r2SCAN+rVV10 predicts that a freestanding (110)-oriented monoclinic Hf$_{0.5}$Zr$_{0.5}$O$_2$ (P21/c) thin film with a thickness of 8 cation layers (Hf and Zr in alternate planes, with 1 H2O taken up on each face per 38 Å² cell) (remark: not checked against measurements; sensitive to the arrangement of H) has a cation layer 7 effective coordination number (layers numbered from the higher-vacuum-level side) of 6.7 and a cation layer 8 effective coordination number (layers numbered from the higher-vacuum-level side) of 5.9.
r2SCAN+rVV10 predicts that a vacuum-separated HfO$_2$ (011) slab containing 8 cation planes and constructed from the non-centrosymmetric orthorhombic structure (space group Pca2_1) (polar axis c, with 3 × (O replaced by NH) on each face per 37 Å² cell) (remark: not checked against measurements) has an ECoN in cation layer 7 (numbered from the positive face of the polarization) of 6.5 and an ECoN in cation layer 8 (numbered from the positive face of the polarization) of 5.4.
r2SCAN+rVV10 gives a vacuum-separated ZrO$_2$ (011) slab containing 8 cation planes and constructed from the non-centrosymmetric orthorhombic structure (space group Pca2_1) (polar axis c, at +3% biaxial strain, bare, faces named by its polarization as cut) (remark: not checked against measurements; the film left that phase as it relaxed, and what it became depends on the search) an ECoN in cation layer 7 (numbered from the positive face of the polarization) of 6.1 and an ECoN in cation layer 8 (numbered from the positive face of the polarization) of 5.3.